According to one-shot HSE06 on r2SCAN+rVV10 orbitals and geometries, a polar o-phase (Pca21) HfO$_2$ (011) film with 4 layers of metal ions and vacuum on both sides (polar axis c, with 1 × (OH⁻ added on the positive face and H⁺ added on the negative face) per 37 Å² cell) (remark: not checked against measurements; sensitive to the arrangement of H; the k-mesh can miss a band edge) has an IP of the P+ surface of 7.79 eV, an ionisation energy I of the surface with negative bound charge of 6.63 eV, an electron affinity (EA) on the face with positive polarisation charge of 2.42 eV, an electron affinity of the negative polar surface of 1.25 eV and a calculated energy gap (counting any surface states) of 5.37 eV.

At the one-shot HSE06 on r2SCAN+rVV10 orbitals and geometries level, a free-standing (001) film of 6 cation layers cut from polar orthorhombic (Pca21) Hf0.5Zr0.5O2 (polar axis c, Hf and Zr in alternate planes, at -1.5% biaxial strain, with 1 × (OH⁻ added on the positive face and H⁺ added on the negative face) per 26 Å² cell) (remark: this method missed its lab check; sensitive to the arrangement of H; the k-mesh can miss a band edge) shows a bulk-referenced IP on the positive side of the polarization of 7.54 eV and an ionization energy from the bulk VBM at the negative polar surface of 7.98 eV.

At the r2SCAN+rVV10 level, a suspended 8-cation-layer-thick TiO$_2$ membrane cut parallel to the (100) plane of anatase (I41/amd) (2×1 cell, with 4 HF taken up on each face per 72 Å² cell) (remark: the same calculation in HSE06 missed its lab check; sensitive to the arrangement of H; the k-mesh can miss a band edge) shows an IE from the bulk valence band edge (two-face mean) of 8.03 eV.

At the r2SCAN+rVV10 level, a free-standing ZrO$_2$ slab (parent phase: tetragonal P42/nmc, orientation: (001), cation layers: 6) (indexed on a 3.6 × 3.6 × 5.2 Å cell, 2×1 cell, bare) (remark: the same calculation in HSE06 missed its lab check; the k-mesh can miss a band edge) shows an IE from the bulk valence band edge (two-face mean) of 8.11 eV.

According to one-shot HSE06 on r2SCAN+rVV10 orbitals and geometries, a slab model of the monoclinic HfO$_2$ (-111) surface (P21/c, free-standing, 6 cation layers) (bare, doped with 2 In for Hf and 1 O vacancy per 44 Å² cell, dopants in the outermost cation layer) (remark: not checked against measurements; the k-mesh can miss a band edge) has an IP (surface near the dopants) of 6.97 eV, an ionization energy at the surface far from the dopants of 7.60 eV, an electron affinity (E$_{vac}$ − E$_C$), near-dopant face of 3.05 eV, an E$_{EA}$ at the face opposite the dopant side of 3.67 eV and a calculated energy gap (counting any surface states) of 3.92 eV.

At the one-shot HSE06 on r2SCAN+rVV10 orbitals and geometries level, a free-standing (11-20) film of 4 cation layers cut from α (corundum, R-3c) Ga2O3 (indexed on a 5.0 × 5.0 × 13.4 Å cell, bare) (remark: not checked against measurements; it may have no barrier to the lower form; only metastable; the k-mesh can miss a band edge) shows an ionization potential (IP) at the face with the higher vacuum level of 8.28 eV, an ionization energy of the surface with the lower vacuum level of 8.00 eV, an electron affinity of the surface with the higher vacuum level of 5.02 eV, an electron affinity E$_{ea}$ of the termination with the lower vacuum energy of 4.73 eV and a calculated energy gap (counting any surface states) of 3.26 eV.

According to one-shot HSE06 on r2SCAN+rVV10 orbitals and geometries, a freestanding (10-10)-oriented film of wurtzite AlN (P63mc, 6 cation layers thick) (at -2% biaxial strain, bare) (remark: this method missed its lab check; the k-mesh can miss a band edge) has an IE from the bulk valence band edge (two-face mean) of 6.74 eV.

According to r2SCAN+rVV10, free-standing Al$_2$O$_3$(100) (θ parent phase, C2/m, thickness of 3 cation layers) (indexed on a 11.8 × 2.9 × 5.6 Å cell, bare) (remark: the same calculation in HSE06 missed its lab check; the k-mesh can miss a band edge) has an IE from the bulk valence band edge (higher-E$_{vac}$ face) of 9.66 eV and an ionisation energy from the bulk band edge (face with the lower vacuum level) of 7.01 eV.

At the one-shot HSE06 on r2SCAN+rVV10 orbitals and geometries level, a free-standing (001) film of 6 cation layers cut from polar orthorhombic (Pca21) ZrO2 (polar axis c, 1×2 cell, with 2 × (OH⁻ added on the positive face and H⁺ added on the negative face), doped with 2 Al for Zr and 1 O vacancy per 53 Å² cell, dopants in the outermost cation layer at the polarization's negative face) (remark: not checked against measurements; includes a lasting rearrangement of the host; sensitive to the arrangement of H; the k-mesh can miss a band edge) shows an IP of the P+ surface of 7.49 eV, an ionisation energy I of the surface with negative bound charge of 7.60 eV, an electron affinity (EA) on the face with positive polarisation charge of 2.21 eV, an electron affinity of the negative polar surface of 2.32 eV and a calculated energy gap (counting any surface states) of 5.27 eV.

At the one-shot HSE06 on r2SCAN+rVV10 orbitals and geometries level, a free-standing (110) film of 8 cation layers cut from cubic (fluorite, Fm-3m) CeO2 (with 1 × (O replaced by 2 F) on each face per 42 Å² cell) (remark: this method missed its lab check; the k-mesh can miss a band edge) shows an IE from the bulk valence band edge (two-face mean) of 8.37 eV.

According to r2SCAN+rVV10, a (001) slab in vacuum with 6 cation layers cleaved from bulk α-PbO$_2$-type SnO$_2$ (space group Pbcn) (indexed on a 4.7 × 5.7 × 5.2 Å cell, bare) (remark: not checked against measurements; the k-mesh can miss a band edge) has an energy from the valence band maximum to the vacuum level (average of both surfaces) of 7.55 eV, an electron affinity referenced to the mean vacuum level of the two surfaces of 6.41 eV and a calculated energy gap (counting any surface states) of 1.14 eV.